Sc2Ge2Se2S3 (P3m1); LDA (VWN) (remark: doubtful: it includes the strain energy of another functional's geometry); alloy formation enthalpy from the P-3m1 parent compounds Sc2Ge2Se5 and Sc2Ge2S5 11.47 meV atom⁻¹
Sc2Ge2SeS4 (P3m1, trigonal); PET-OMat-S (machine-learned potential) (remark: doubtful: it includes the strain energy of another functional's geometry); alloy formation enthalpy from the P-3m1 parent compounds Sc2Ge2Se5 and Sc2Ge2S5 16.96 meV atom⁻¹
Sc2Ge2Se3S2 (P-3m1, trigonal); PET-OMat-S (machine-learned potential) (remark: doubtful: it includes the strain energy of another functional's geometry); alloy formation enthalpy from the P-3m1 parent compounds Sc2Ge2Se5 and Sc2Ge2S5 19.95 meV atom⁻¹